{"formula": "trigonal AuCu9Ga2", "sg": "P3m1", "xc": "PET-OMAD-S (machine-learned potential)", "volume [Å³ per atom]": 13}